[optB88-vdW//rev-vdW-DF2] Cl loss from SiCl2F* to give SiClF* and Cl* on the Si-terminated (210) facet of HfSi (axis convention b < c < a) (remark: the same calculation in rev-vdW-DF2 missed its lab check): forward activation barrier from the adsorbed reactant = 0.09 eV
[optB88-vdW//rev-vdW-DF2] splitting of adsorbed SiH2I2 into adsorbed SiHI2 and one hydrogen adatom on Si-terminated NiSi2(111) with silicon predeposited at an areal density of 15.6 atoms/nm², A = 1.15 nm² (remark: the same calculation in rev-vdW-DF2 missed its lab check on clean surfaces' barriers; a lower path, on which other bonds change too, may exist; only an estimate, as no saddle converged): forward activation barrier from the adsorbed reactant = 0.56 eV, transition-state level on the energy profile, with the gas-phase reactant as zero = -0.02 eV